Compound  Symmetry  System  Method  Remark  Result
aqueous-phase reaction in which the ClO⁻ anion oxidizes the Si-H bond of a Si(SiH$_{3}$)$_{3}$-H cluster used to model silicon  -  microsolvated by 3 additional H2O, c(etchant) = 1 mol/L, oxidation in multiple steps  DLPNO-CCSD(T)/CBS//B3LYP-D4 plus ωB97M-V/SMD solvation  this method missed its lab check  ΔG‡(25 °C, largest rise from reactants or any earlier minimum) 92.5 kJ/mol; log10 of the Eyring rate constant per bond (s⁻¹) at 25 °C and 1 M etchant -3.4
beta-Si$_{3}$N$_{4}$  P6$_{3}$/m, no. 176  $\mathrm{O_{N}}$-$\mathrm{C_{Si}}$ complex, charge +1, on the N site with 3 Si at 1.73 Å, atom: N with 1 C at 1.40 Å and 2 Si at 1.81 to 1.84 Å, 1.4 Å from the defect  r2SCAN meta-GGA  -  QTAIM atomic charge of N in the ground state -1.81 e; shift in the QTAIM atomic charge of N from its value in the defect-free crystal 0.50 e
OH-terminated amorphous TiO$_{2}$ (4.1 OH nm⁻²)  -  reaction O-H* + Ru(EtCp)(dmpd) → O-Ru(dmpd)* + EtCpH (Ru(EtCp)(dmpd) = (2,4-dimethylpentadienyl)(ethylcyclopentadienyl)ruthenium), surface cell area 1.46 nm², p = 10 Pa  transition-state theory on HSE06-D3(BJ)//r2SCAN+rVV10  r2SCAN+rVV10 missed its lab check on sticking probabilities; one patch of a glass that a learned potential made; the product can fall back, so it assumes a further step that takes 1 s; with estimated vibrations  log10 of the net rate per site in s⁻¹ at 150 °C, ignoring competing reactions -14.5; log10 of the net rate per site in s⁻¹ at 250 °C, ignoring competing reactions -11.2; log10 of the net rate per site in s⁻¹ at 350 °C, ignoring competing reactions -8.3; log10 of the net rate per site in s⁻¹ at 450 °C, ignoring competing reactions -7.1
InGaZnO$_{4}$ with an amorphous structure  -  O atom (bonded to 1 In, 1 Ga and 1 Zn; 3.88 Å from the defect) at an O vacancy (charge 0; the missing O was bonded to 1 Ga and 3 Zn; nearest metals Ga at 1.5 Å, Zn at 1.5 Å, Zn at 2.6 Å, Zn at 2.7 Å and Ga at 3.6 Å)  r2SCAN meta-GGA  not checked against measurements; a learned potential made the glass; with the core hole its sign may differ  O 1s XPS binding energy shift (initial-state approximation) referenced to the mean of all O sites in the defect-free film 0.13 eV; initial-state contribution to the O 1s binding energy shift, referenced to the same atom with no defect present -0.03 eV
P-for-Si substitution at an undercoordinated Si site (three Si–N back bonds, one dangling bond) near the interface in SiO$_{2}$-capped Si$_{3}$N$_{4}$  -  6.8 Å into the a-Si$_{3}$N$_{4}$ from interface 1  HSE06 hybrid DFT  one site in one model; not checked against measurements  passivation reaction energy (negative if exothermic) exchanging atoms with black P and Si (Fermi level at mid-gap of amorphous Si3N4) 1.98 eV
diamond-cubic Si (Fd-3m) with 3.12% of its atoms replaced by Te (1.5×10²¹ cm⁻³)  -  neutral dopants in a periodic supercell, undoped r2SCAN lattice parameters, without SOC  TASK on r2SCAN geometries  not checked against measurements  conduction band edge shift ΔE$_{c}$ on doping (lowest split level) -0.399 eV; unfolded spectral weight of the lowest component of the split conduction band minimum 68 %; ΔE$_{C}$ on doping, 2nd-lowest sublevel of the split edge 0.168 eV; spectral weight of the second-lowest sublevel of the split CBM 27 %
2×1-reconstructed Si(100) with each dimer atom terminated by one H  -  reaction Si-H* + HfCp(NMe2)3 → Si-Hf(C5H5)(NMe2)2* + HNMe2 (ligand exchange on a hydrogen-ended surface), 1.18 nm² simulation cell  RPBE//r2SCAN+rVV10  not checked against measurements  E$_{a}$ from the adsorbed state 0.76 eV; ΔE‡ measured from the infinitely separated reactants 1.28 eV; reverse barrier from the adsorbed products -0.19 eV; overall energy barrier including desorption (largest rise from any state to a later one) 1.46 eV
adsorbate-free Rh(111)  -  Si atom (in Cl2Si; bonded to 2 Cl, and to 3 Rh of the surface) of reacted SiH2Cl2 (split into Cl2Si (on Rh) and 2 × H (on Rh)), adsorbed at an areal density of 1.01/nm²  r2SCAN ΔSCF on r2SCAN+rVV10 geometries  its lab check passed, but had no case like this; other products may be lower  BE(Si 2p3/2) relative to the Fermi edge with single-line experimental calibration 100.42 eV
TiCl$_{4}$ on the fluorinated rutile SnO$_{2}$(110) surface carrying 4.7 terminal and 4.7 bridging F atoms per nm²  -  molecularly adsorbed at 0.78 per nm²  HSE06-D3//r2SCAN+rVV10  not checked against measurements; the gap nearly closes, so it's sensitive to the cell and method; depends on the slab's thickness  energy of adsorption, negative when adsorption is favorable -0.55 eV
C  Fd-3m  As on C's site, charge +1  r2SCAN + T-matrix  not checked against measurements  ν$_{res}$ for phonon scattering 9.0 THz
amorphous In-Ga-Zn oxide (In:Ga:Zn = 5:1:6)  -  O atom (bonded to 2 In, 1 Ga and 1 Zn; 3.16 Å from the defect) at an O vacancy holding one H (charge -1; as H on metal; the missing O was bonded to 3 In; nearest metals In at 1.9 Å, In at 2.2 Å, In at 2.4 Å, In at 2.5 Å and Ga at 3.6 Å)  HSE06 on r2SCAN geometries  such values missed their lab check; a learned potential made the glass; it may ionize in a larger cell; metals trap two of the electrons, and in HSE06 such forms are almost never as stable as charge +1; includes a lasting rearrangement of the glass  nuclear quadrupole coupling constant C_Q of ¹⁷O -2.91 MHz
clean copper (111) surface  -  reaction MoCp2H2 → C10H11Mo* + H* (by C-H scission; MoCp2H2 = bis(cyclopentadienyl)dihydridomolybdenum), surface cell area 0.88 nm², p = 10 Pa  transition-state theory on rev-vdW-DF2//r2SCAN+rVV10  this method missed its lab check on sticking probabilities; assumes that the H is carried off; with estimated vibrations  log10 of the net rate per site in s⁻¹ at 150 °C, ignoring competing reactions 3.7; log10 of the net rate per site in s⁻¹ at 250 °C, ignoring competing reactions 3.1; log10 of the net rate per site in s⁻¹ at 350 °C, ignoring competing reactions 2.5; log10 of the net rate per site in s⁻¹ at 450 °C, ignoring competing reactions 2.1